First-principles data

compound  space group  system  experimental value  method  remark  result
CsCl-type indium monotelluride  -  -  -  r2SCAN+rVV10  -  hyperbolic bandwidth 0.00 eV; CIE 1976 a,b chroma 29; L* value 67.2; a* 21; b* component in CIE L*a*b* color space -20; minimum plasma energy over polarizations 6.50 eV
ZnSr2GeSi2  Pmm2, no. 25  spin-orbit: if heavy  -  r2SCAN  -  r2SCAN logarithmically averaged phonon energy ħω_log, with the spin-orbit coupling correction if any 14.3 meV; London magnetic penetration depth of the defect-free crystal (r2SCAN plus any SOC correction) 69 nm; coherence length ξ of the defect-free superconductor from r2SCAN, with any correction for spin-orbit interaction 325 nm; r2SCAN Fermi-surface spread of the superconducting gap Δk, including any spin-orbit correction 62 %; λ × mean-squared phonon energy from r2SCAN (SOC correction included, if any) 212 meV²
Pt3ZnO6  Cmmm, no. 65  -  -  HSE06  -  static relative permittivity 12.8
NbTiBiO6  Pna21, no. 33  (010)-oriented surface  -  r2SCAN  -  E_surf 0.77 J/m^2
Be2MgSe3  Cmc21, no. 36  temperature: 300  -  r2SCAN+rVV10  -  LTC in the direction of easiest heat flow at 300 K from the phonon Boltzmann equation at the r2SCAN level 20.40 W/(m K); Tr(κL)/3 of the isotopically pure material at 300 K (BTE, r2SCAN functional) 21.90 W/(m K); 4-phonon to total scattering rate ratio for heat-carrying modes (phonon BTE, r2SCAN, 300 K) 6.8 %; phonon MFP at 50% of cumulative κL at 300 K from the Boltzmann transport equation with r2SCAN 159.8 nm; lattice thermal conductivity along the a axis at 300 K from the Boltzmann transport equation with r2SCAN 18.18 W/(m K); BTE-calculated b-direction phonon thermal conductivity κph at 300 K in r2SCAN 20.40 W/(m K)
InNb2S4  Imm2  -  -  r2SCAN  -  bulk modulus B 49 GPa
In2GaP3  I-4m2  -  -  HSE06  -  maximum directional lattice thermal conductivity κ_lat at T = 300 K (BTE with HSE06 force constants) 52.11 W/(m K)
AlCdCuS3  Cm, no. 8  -  -  r2SCAN  -  G 28 GPa; Young modulus 74 GPa
Mo2K3Br9  P63/m, no. 176  -  -  r2SCAN+U+rVV10  -  largest site-resolved magnetic moment 2.23 μB; magnetization 0.00 T; min(E_non-FM) − EFM -43 meV per magnetic atom
Ti3TcRh2  P4/mmm  -  -  r2SCAN  -  volume 14.7 Å3/atom
VS  P63/mmc  -  formation enthalpy -188 kJ/mol (B8, 298 K)  r2SCAN  -  formation energy -1.32 eV atom⁻¹
GaCaLi4  Imma, no. 74  -  -  r2SCAN  relaxed again into space group Imma  r2SCAN plasma frequency 3.79 eV; r2SCAN square-wire resistivity ρ (w = 8 nm, T = 300 K) 48.9 μΩ-cm; electrical resistivity due to phonon scattering at 77 K, calculated with Ziman's formula and the r2SCAN functional 5.54 μΩ-cm; r2SCAN Drude scattering time τ at 300 K 10.1 fs; r2SCAN relative temperature coefficient of the electron-phonon resistivity, d(ln ρ)/dT, at 300 K 0.367 % per K; resistivity anisotropy ρ_max/ρ_min (r2SCAN) 1.91
Ru7Mo  P-6m2, no. 187  -  -  phonons alone in r2SCAN, at 300 K  -  conduction-electron mean free path at 300 K calculated with r2SCAN plus any correction for spin-orbit interaction 7.6 nm; phonon-limited electrical resistivity at 300 K (r2SCAN, including any spin-orbit correction) 12.99 μΩ-cm
wurtzite aluminum antimonide  -  -  AlSb (zincblende, F-43m): bulk modulus 58.2 GPa  r2SCAN+rVV10  -  bulk modulus B 57 GPa
TiSr3O5  I4/mcm, no. 140  -  -  r2SCAN  -  crystal density 4.77 g/cm^3; E_hull (compound itself excluded from the hull) 64 meV atom⁻¹; energy of cohesion 5.90 eV atom⁻¹
Sc3GeN2  P63/mmc  -  -  Boltzmann equation in the hybrid HSE06  -  off-diagonal fraction κOD/κL at 300 K from phonon Boltzmann transport at the HSE06 level 2.44 %; mean phonon Γ/ω (HSE06, 300 K) 2.0 %